Task: estimate the rev-vdW-DF2 result for the reaction Mo((CH3)3CN)2(CH3)Cl* → Mo((CH3)3CN)2Cl* + CH3* on Mo(110) (remark: further bonds break past the saddle).
Answer: TS Mo···C distance (bond cleavage) 3.05 angstrom, ν<sub>imag</sub> of the transition state (magnitude, slab frozen) 181 cm^-1, net charge on the adsorbate at the saddle point (Bader partitioning) -2.46 e and ZPE correction to the forward barrier -0.03 eV